Calculated properties

elementary step RuH(PF₃)* + * → Ru(PF₃)* + H* on Ru(0001) / harmonic transition-state theory on RPBE//rev-vdW-DF2 (remark: a bond is so stretched that an adsorbate may be little more than its pieces; a ligand is bound by another atom than usual) / log10(k_f/s⁻¹) at 200 °C 11.0 / log10(k_f/s⁻¹) at 300 °C 11.4 / log10(k_f/s⁻¹) at 400 °C 11.6 / common logarithm of the rate constant of the back reaction in s⁻¹ per site, at 300 °C and unit coverages 10.1
the reaction CH2NC* → CHNC* + H* on Mo(111) / harmonic transition-state theory on RPBE//rev-vdW-DF2 / log10(k_f/s⁻¹) at 200 °C 10.5 / log10(k_f/s⁻¹) at 300 °C 10.9 / log10(k_f/s⁻¹) at 400 °C 11.2 / common logarithm of the rate constant of the back reaction in s⁻¹ per site, at 300 °C and unit coverages 6.2
dissociation of adsorbed Mo(NH₂)F₅ into adsorbed Mo(NH₂)F₄ and F on Mo/N-terminated β-Mo₂N(001) / harmonic transition-state theory on optB88-vdW//rev-vdW-DF2 (remark: the same calculation in rev-vdW-DF2 missed its lab check on barriers) / log10(k_f/s⁻¹) at 200 °C 9.3 / log10(k_f/s⁻¹) at 300 °C 9.8 / log10(k_f/s⁻¹) at 400 °C 10.1 / common logarithm of the rate constant of the back reaction in s⁻¹ per site, at 300 °C and unit coverages -8.4
elementary step CHCHCO* + * → CCHCO* + H* on Rh(111) / harmonic transition-state theory on r2SCAN+rVV10//rev-vdW-DF2 (remark: the same calculation in rev-vdW-DF2 missed its lab check on barriers; the slab's lower magnetic state isn't used) / log10(k_f/s⁻¹) at 200 °C 8.9 / log10(k_f/s⁻¹) at 300 °C 9.6 / log10(k_f/s⁻¹) at 400 °C 10.1 / common logarithm of the rate constant of the back reaction in s⁻¹ per site, at 300 °C and unit coverages 8.0
reaction Co(tmeda)Cl2* → CoCl2* + tmeda* on Co(0001), tmeda: tetramethylethylenediamine / harmonic transition-state theory on RPBE//rev-vdW-DF2 (remark: a bond is so stretched that an adsorbate may be little more than its pieces; a lower path, on which other bonds change too, may exist; the barrier may be far too high, as the path may not begin at the reactant's lowest pose; it probably has a faster way to split; only an estimate, as no saddle converged) / log10(k_f/s⁻¹) at 200 °C -10.3 / log10(k_f/s⁻¹) at 300 °C -6.4 / log10(k_f/s⁻¹) at 400 °C -3.6
the reaction Al(C2H5)I2* → Al(C2H5)I* + I* on Al-terminated θ-CuAl2(001) / harmonic transition-state theory on optB88-vdW//rev-vdW-DF2 (remark: the same calculation in rev-vdW-DF2 missed its lab check on barriers) / log10(k_f/s⁻¹) at 200 °C 10.7 / log10(k_f/s⁻¹) at 300 °C 11.1 / log10(k_f/s⁻¹) at 400 °C 11.3 / common logarithm of the rate constant of the back reaction in s⁻¹ per site, at 300 °C and unit coverages 11.8 / log10 of the probability of reaction per surface impingement from the gas at 300 °C 0.0
elementary step Ta(HBr)NBr(ad) → TaNBr(ad) + HBr(ad) on ε-TaN(10-11) terminated by N atoms / harmonic transition-state theory on optB88-vdW//rev-vdW-DF2 (remark: the same calculation in rev-vdW-DF2 missed its lab check on barriers) / log10(k_f/s⁻¹) at 200 °C 9.9 / log10(k_f/s⁻¹) at 300 °C 10.4 / log10(k_f/s⁻¹) at 400 °C 10.8 / common logarithm of the rate constant of the back reaction in s⁻¹ per site, at 300 °C and unit coverages 7.8
elementary step IrH(CO)₂* + * → Ir(CO)₂* + H* on Ir(111) / harmonic transition-state theory on RPBE//rev-vdW-DF2 / log10(k_f/s⁻¹) at 200 °C 9.5 / log10(k_f/s⁻¹) at 300 °C 10.0 / log10(k_f/s⁻¹) at 400 °C 10.4 / common logarithm of the rate constant of the back reaction in s⁻¹ per site, at 300 °C and unit coverages 9.9
the reaction Ti(CH2)Cl3* → TiCl3* + CH2* on Si-terminated C49-TiSi2(021) (axes a < c < b) / harmonic transition-state theory on rev-vdW-DF2 (remark: this method missed its lab check on barriers) / log10(k_f/s⁻¹) at 200 °C 7.7 / log10(k_f/s⁻¹) at 300 °C 8.5 / log10(k_f/s⁻¹) at 400 °C 9.1
breakdown of Co(PF₃)₄ already adsorbed on Al/Co-terminated CoAl(110) into Co(PF₃)₃* and PF₃* / harmonic transition-state theory on rev-vdW-DF2 (remark: this method missed its lab check on barriers) / log10(k_f/s⁻¹) at 200 °C 10.1 / log10(k_f/s⁻¹) at 300 °C 10.7 / log10(k_f/s⁻¹) at 400 °C 11.1 / common logarithm of the rate constant of the back reaction in s⁻¹ per site, at 300 °C and unit coverages -3.3
the reaction CH3O* → CH3* + O* on Al/Ir-terminated IrAl(110) / harmonic transition-state theory on optB88-vdW//rev-vdW-DF2 (remark: the same calculation in rev-vdW-DF2 missed its lab check on barriers) / log10(k_f/s⁻¹) at 200 °C -1.8 / log10(k_f/s⁻¹) at 300 °C 0.9 / log10(k_f/s⁻¹) at 400 °C 2.8 / common logarithm of the rate constant of the back reaction in s⁻¹ per site, at 300 °C and unit coverages -3.1
the reaction Ti(CH3)I3* + H* → TiI3* + CH4* on Al-terminated γ-TiAl(110) / harmonic transition-state theory on optB88-vdW//rev-vdW-DF2 (remark: the same calculation in rev-vdW-DF2 missed its lab check on barriers) / base-10 logarithm of the per-site forward rate constant in s⁻¹ at 200 °C and unit coverages -3.1 / base-10 logarithm of the per-site forward rate constant in s⁻¹ at 300 °C and unit coverages -0.2 / base-10 logarithm of the per-site forward rate constant in s⁻¹ at 400 °C and unit coverages 1.8 / common logarithm of the rate constant of the back reaction in s⁻¹ per site, at 300 °C and unit coverages -2.8